Calculated properties

Calculations on Pb on In's site in zinc-blende InAs (space group F-43m) (charge +1) with DFT-HSE06 yield a diagonal element of the isotropic on-site force-constant matrix of Pb of 9.0 eV/Å².